According to DFT (PBEsol), BaHfAs2O8 (No. 12) has a Debye characteristic temperature from elastic data of 330.7 K.
At the DFT (PBEsol) level, Na2Al2STeSe2 (C2) shows a Debye characteristic temperature from elastic data of 181.8 K.
At the DFT (PBEsol) level, ordered Rb0.5Na0.5Br (No. 166) shows a Debye characteristic temperature from elastic data of 164.1 K.
According to DFT (PBEsol), Na2InBiCl6 (No. 146) has a Debye characteristic temperature from elastic data of 142.3 K.
At the DFT (PBEsol) level, CaPt3ZnAl (No. 10) shows a Debye characteristic temperature from elastic data of 282.3 K.
According to DFT (PBEsol), ordered Si0.875Sn0.125 (No. 121) has a Debye characteristic temperature from elastic data of 501.1 K.
According to GFN1-xTB (tight binding), B3N2P (I-4m2) has a Debye characteristic temperature from elastic data of 1395 K.
At the DFT (PBEsol) level, Na2LiAlI4 (No. 139) shows a Debye characteristic temperature from elastic data of 165.5 K.
According to DFT (PBEsol), ScZn2Ga (No. 123) has a Debye characteristic temperature from elastic data of 370.8 K.
According to DFT (PBEsol), Ta2NbNi (No. 123) has a Debye characteristic temperature from elastic data of 268.3 K.
According to DFT (PBEsol), ordered Ba0.5Sr0.5Li2 (No. 71) has a Debye characteristic temperature from elastic data of 187.8 K.
At the BEEF-vdW level, CaSnSe2 (No. 166) shows a Debye characteristic temperature from elastic data of 262.2 K.
According to PET-MAD-S 1.6 (machine-learned potential), Pb2SiGe2C (No. 156) has a Debye characteristic temperature from elastic data of 238.7 K.
According to r2SCAN meta-GGA, Ba2RuSnO6 (No. 123) (remark: doubtful) has a Debye characteristic temperature from elastic data of 516.1 K.
At the DFT (PBEsol) level, Ti2Pt2InSb (I-42d) shows a Debye characteristic temperature from elastic data of 291.3 K.
According to DFT (PBEsol), MgIn2GeN4 (No. 82) has a Debye characteristic temperature from elastic data of 473.7 K.
At the DFT (PBEsol) level, W2NiB2 (No. 71) shows a Debye characteristic temperature from elastic data of 575.7 K.
According to DFT (PBEsol), Li2InGaTe4 (No. 82) has a Debye characteristic temperature from elastic data of 164.0 K.
At the DFT (PBEsol) level, Na3InI6 (R-3) shows a Debye characteristic temperature from elastic data of 112.0 K.
According to DFT (PBEsol), NiSbAs (No. 14) has a Debye characteristic temperature from elastic data of 317.7 K.
At the DFT (PBEsol) level, Sn4AsBr5 (C2/m) shows a Debye characteristic temperature from elastic data of 121.5 K.
According to DFT (PBEsol), Ni4CdSb (No. 12) has a Debye characteristic temperature from elastic data of 238.4 K.
According to PET-OMAD-S (machine-learned potential), B5N3PAs (No. 44) has a Debye characteristic temperature from elastic data of 1080 K.
At the DFT-LDA level, CaCu2SiS4 (No. 121) shows a Debye characteristic temperature from elastic data of 261.6 K.
According to DFT (PBEsol), ordered ZnSe0.75Te0.25 (No. 156) has a Debye characteristic temperature from elastic data of 255.2 K.
At the DFT (PBEsol) level, MoRuAl (No. 107) shows a Debye characteristic temperature from elastic data of 516.2 K.
According to PET-OMat-S (machine-learned potential), Al4N3P (No. 8) has a Debye characteristic temperature from elastic data of 751.1 K.
At the DFT (PBEsol) level, NaTlS (No. 156) shows a Debye characteristic temperature from elastic data of 137.0 K.
According to DFT (PBEsol), potassium azide (No. 166) has a Debye characteristic temperature from elastic data of 200.3 K.
According to DFT (PBEsol), BeZn5Se6 (No. 156) has a Debye characteristic temperature from elastic data of 287.3 K.
According to DFT (PBEsol), HfNbC (No. 160) has a Debye characteristic temperature from elastic data of 302.8 K.
At the DFT (PBEsol) level, InAsS3Se (No. 1) shows a Debye characteristic temperature from elastic data of 180.1 K.